r2SCAN+rVV10 run on a free-standing (210) film of 3 cation layers cut from antipolar orthorhombic (Pbca) HfO2, indexed on a 10.0 × 5.2 × 5.0 Å cell, bare (remark: not checked against measurements; it may have no barrier to the lower form; only metastable; the k-mesh can miss a band edge) finished: electron affinity (EA) from the bulk conduction band minimum, higher-vacuum-level face = 1.24 eV, E_vac − E_CBM(bulk) at the face with the lower vacuum level = 1.20 eV
ωB97M-V//ωB97X-D3(BJ) run on gaseous SnMe3(dmae), name: (2-dimethylaminoethoxo)trimethyltin (remark: not checked against measurements; the ion is at best metastable) finished: anion vertical electron detachment energy (VEDE) = 1.43 eV
HSE06 on r2SCAN geometries run on Ga₂O₃ (amorphous), O atom (bonded to 3 Ga; 3.90 Å from the defect) at interstitial H (charge -1; as a hydroxyl; nearest metals Ga at 2.5 Å, Ga at 2.6 Å, Ga at 2.6 Å, Ga at 2.7 Å and Ga at 3.0 Å) (remark: such values missed their lab check; a learned potential made the glass; metals trap two of the electrons, and in HSE06 such forms are almost never as stable as charge +1) finished: ¹⁷O NMR quadrupolar coupling parameter C_Q = 3.91 MHz
rev-vdW-DF2 run on the reaction Si3H8* → SiH3SiH2* + SiH3* on Si-terminated C54-TiSi2(111) precovered with 8.8 Br per nm², 1.36 nm² cell (remark: not checked against measurements; the surface itself rearranges; the layer rearranges into a lower form than its reference; it may split as it lands; the layer rearranges into a higher form than its reference, and a lower one may exist; an adsorbed state may be short-lived; the layer has a lower arrangement that the search missed; the search may have missed a lower arrangement of the layer; may include a further rebuilding of the surface; the layer is metastable) finished: ΔE_rxn (species adsorbed separately) = 0.83 eV
rev-vdW-DF2 run on H-transfer step from adsorbed SiH(CH₃)₂ to the Ru(0001) surface, SiH(CH₃)₂* → Si(CH₃)₂* + H* (remark: not checked against measurements) finished: ΔE_rxn (species adsorbed separately) = -0.06 eV
HISS run on quartz (silicon dioxide) (space group #154), Re_{Si} defect, net spin 1 μB at charge +2 and 2 μB at charge +1 (remark: such barriers missed their lab check, and real ones can be far lower) finished: Marcus activation energy for hole capture by the defect in charge state +1 = 0.06 eV
LAK on r2SCAN geometries run on amorphous In-Ga-Zn oxide (In:Ga:Zn = 10:1:1), In atom (bonded to 5 O at 2.04 to 2.43 Å), defect-free, quenched sample 4 (remark: such values missed their lab check, which had only other elements; a learned potential made the glass) finished: quadrupole coupling constant C_Q of ¹¹⁵In = 234 MHz
HSE06 on r2SCAN geometries run on amorphous In-Ga-Zn oxide (In:Ga:Zn = 2:1:2), O atom (bonded to 2 Ga and 1 Zn; 3.49 Å from the defect) at an O vacancy holding one H (charge -1; as H on metal; the missing O was bonded to 1 In, 1 Ga and 1 Zn; nearest metals Ga at 1.8 Å, Zn at 2.0 Å, In at 2.5 Å, Zn at 3.0 Å and Zn at 3.3 Å) (remark: such values missed their lab check; a learned potential made the glass; it may ionize in a larger cell; metals trap two of the electrons, and in HSE06 such forms are almost never as stable as charge +1; includes a lasting rearrangement of the glass; the sign means little, as η is near 1) finished: ¹⁷O NMR quadrupolar coupling parameter C_Q = -4.12 MHz